reaction RhBr(CO)$_{3}$(g) + e⁻ → RhBr(CO)$_{2}$⁻(g) + CO⁺(g) + e⁻
functional: ωB97M-V//ωB97X-D3(BJ)
remark: not checked against measurements
0 K thermochemical threshold energy: 13.29 eV

the gas-phase dissociative electron attachment e⁻ + Rh(EtCp)2 → Rh(EtCp)⁻ + EtCp
functional: r2SCAN-D4//ωB97X-D3(BJ)
remark: not checked against measurements
0 K thermochemical threshold energy: 3.09 eV

gas-phase dissociative electron attachment e⁻ + AlH2(tBu) → AlH2 + tBu⁻
functional: PBE0-D3(BJ)//ωB97X-D3(BJ)
remark: not checked against measurements
0 K thermochemical threshold energy: 2.92 eV

gas-phase dissociative electron attachment e⁻ + TaEtCl → TaEt + Cl⁻
functional: ωB97M-V//ωB97X-D3(BJ)
remark: not checked against measurements; a ground state's spin is unsure
0 K thermochemical threshold energy: 1.61 eV

the gas-phase dissociative ionization e⁻ + Pt(OAc) → Pt⁺ + OAc + 2 e⁻
functional: PBE0-D3(BJ)//ωB97X-D3(BJ)
remark: not checked against measurements; includes a large, rough spin-orbit shift
0 K thermochemical threshold energy: 11.82 eV

Rh(NH2)⁺ formation from gas-phase RhCl(NH2) (e⁻ + RhCl(NH2) → Rh(NH2)⁺ + Cl + 2e⁻)
functional: CCSD(T)//ωB97X-D3(BJ)
remark: not checked against measurements; a ground state's spin is unsure
0 K thermochemical threshold energy: 11.00 eV

the gas-phase dissociative ionization e⁻ + SiMe3(O2CH) → SiMe2(O2CH) + CH3⁺ + 2 e⁻
functional: ωB97M-V//ωB97X-D3(BJ)
remark: not checked against measurements
0 K thermochemical threshold energy: 13.70 eV

gas-phase ion-pair dissociation e⁻ + BF$_{2}$(NH$_{3}$) → BF(NH$_{3}$)⁺ + F⁻ + e⁻
functional: CCSD(T)//ωB97X-D3(BJ)
remark: not checked against measurements
0 K thermochemical threshold energy: 9.34 eV

gas-phase ion-pair dissociation e⁻ + SiClBr$_{3}$ → SiClBr$_{2}$⁺ + Br⁻ + e⁻
functional: r2SCAN-D4//ωB97X-D3(BJ)
remark: not checked against measurements
0 K thermochemical threshold energy: 8.17 eV

Cl⁻ + Mn(CO)2⁺ ion-pair channel of gas-phase MnCl(CO)2 under electron impact
functional: B2GP-PLYP-D3(BJ)//ωB97X-D3(BJ)
remark: not checked against measurements; spin-contaminated
0 K thermochemical threshold energy: 6.86 eV

the gas-phase dissociative electron attachment e⁻ + Sn(allyl) → Sn⁻ + allyl
functional: r2SCAN-D4//ωB97X-D3(BJ)
remark: not checked against measurements
0 K thermochemical threshold energy: 0.64 eV

gas-phase dissociative ionization e⁻ + MoCpCl(CO)2 → MoCpCl(CO)⁺ + CO + 2 e⁻
functional: ωB97M-V//ωB97X-D3(BJ)
remark: not checked against measurements; a ground state's spin is unsure
0 K thermochemical threshold energy: 8.27 eV

the gas-phase dissociative ionization e⁻ + WH2Cl3 → WHCl3 + H⁺ + 2 e⁻
functional: r2SCAN-D4//ωB97X-D3(BJ)
remark: not checked against measurements; a structure keeps a stray imaginary mode
0 K thermochemical threshold energy: 15.82 eV

electron-induced loss of a singly charged fluorine cation from gas-phase HfHF$_{2}$ leaving neutral HfHF and 2 free electrons
functional: ωB97M-V//ωB97X-D3(BJ)
remark: not checked against measurements; spin-contaminated
0 K thermochemical threshold energy: 24.39 eV

gas-phase DEA channel TaCl$_{4}$(OCH$_{2}$CF$_{3}$) + e⁻ → TaCl$_{4}$⁻ + OCH$_{2}$CF$_{3}$
functional: B2GP-PLYP-D3(BJ)//ωB97X-D3(BJ)
remark: not checked against measurements; a ground state's spin is unsure
0 K thermochemical threshold energy: 2.48 eV

the gas-phase dissociative ionization e⁻ + GeH3(OSiMe3) → GeH3⁺ + OSiMe3 + 2 e⁻
functional: ωB97M-V//ωB97X-D3(BJ)
remark: not checked against measurements
0 K thermochemical threshold energy: 12.28 eV

gas-phase ion-pair dissociation e⁻ + NiF(OH) → Ni(OH)⁺ + F⁻ + e⁻
functional: B2GP-PLYP-D3(BJ)//ωB97X-D3(BJ)
remark: not checked against measurements
0 K thermochemical threshold energy: 10.18 eV

gas-phase ion-pair formation e⁻ + Mo(CO)2(PH3) → Mo(CO)(PH3)⁻ (rearranged) + CO⁺ + e⁻
functional: PBE0-D3(BJ)//ωB97X-D3(BJ)
remark: not checked against measurements
0 K thermochemical threshold energy: 14.51 eV

gas-phase dissociative electron attachment e⁻ + TeMe(vinyl) → TeMe + C2H3⁻
functional: B2GP-PLYP-D3(BJ)//ωB97X-D3(BJ)
remark: not checked against measurements
0 K thermochemical threshold energy: 2.03 eV

gas-phase ion-pair formation e⁻ + Hf(NMe2)(OH) → Hf(NMe2)⁺ + OH⁻ + e⁻
functional: ωB97M-V//ωB97X-D3(BJ)
remark: not checked against measurements
0 K thermochemical threshold energy: 9.81 eV

HfCl$_{2}$(OCH$_{2}$CF$_{3}$)⁻ formation by electron attachment to gas-phase HfCl$_{3}$(OCH$_{2}$CF$_{3}$) with loss of a neutral chlorine atom
functional: PBE0-D3(BJ)//ωB97X-D3(BJ)
remark: not checked against measurements
0 K thermochemical threshold energy: 4.14 eV

the gas-phase dissociative electron attachment e⁻ + SiHMe(OEt) → SiMe(OEt) + H⁻
functional: PBE0-D3(BJ)//ωB97X-D3(BJ)
remark: not checked against measurements
0 K thermochemical threshold energy: 1.76 eV

gas-phase ion-pair formation e⁻ + MoO2MeCl → MoO2Cl⁻ + CH3⁺ + e⁻
functional: CCSD(T)//ωB97X-D3(BJ)
remark: not checked against measurements; some of this molecule's thresholds have a large triples correction; a ground state's spin is unsure
0 K thermochemical threshold energy: 10.37 eV

Cl-atom loss on electron ionization of gaseous SnOCl (products: SnO⁺ + Cl + 2 e⁻)
functional: CCSD(T)//ωB97X-D3(BJ)
remark: not checked against measurements
0 K thermochemical threshold energy: 11.46 eV

gas-phase ion-pair formation e⁻ + SnMe3F → SnMe3⁺ + F⁻ + e⁻
functional: r2SCAN-D4//ωB97X-D3(BJ)
remark: not checked against measurements
0 K thermochemical threshold energy: 8.40 eV

gas-phase ion-pair dissociation e⁻ + ZrFCl$_{3}$ → ZrCl$_{3}$⁺ + F⁻ + e⁻
functional: CCSD(T)//ωB97X-D3(BJ)
remark: not checked against measurements
0 K thermochemical threshold energy: 11.06 eV

gas-phase dissociative electron attachment e⁻ + Zn(OtBu) → Zn + OtBu⁻
functional: PBE0-D3(BJ)//ωB97X-D3(BJ)
remark: not checked against measurements
0 K thermochemical threshold energy: -0.44 eV

gas-phase ion-pair formation e⁻ + nPrSH → nPr⁺ (rearranged) + SH⁻ + e⁻, parent molecule: 1-propanethiol
functional: B2GP-PLYP-D3(BJ)//ωB97X-D3(BJ)
remark: not checked against measurements
0 K thermochemical threshold energy: 8.05 eV

gas-phase dissociative electron attachment e⁻ + CF3C≡CH → CF3CC + H⁻, parent molecule: 3,3,3-trifluoropropyne
functional: PBE0-D3(BJ)//ωB97X-D3(BJ)
remark: not checked against measurements
0 K thermochemical threshold energy: 5.11 eV

gas-phase dissociative electron attachment e⁻ + TaCl(OMe) → Ta(OMe)⁻ + Cl
functional: CCSD(T)//ωB97X-D3(BJ)
remark: not checked against measurements; a ground state's spin is unsure
0 K thermochemical threshold energy: 4.98 eV

H⁻ + SiFI2⁺ ion-pair channel of gas-phase SiHFI2 under electron impact
functional: CCSD(T)//ωB97X-D3(BJ)
remark: not checked against measurements
0 K thermochemical threshold energy: 10.54 eV

dissociation of an isolated GeFCl$_{2}$ molecule into GeFCl and Cl⁻ upon capture of a free electron
functional: r2SCAN-D4//ωB97X-D3(BJ)
remark: not checked against measurements
0 K thermochemical threshold energy: -1.56 eV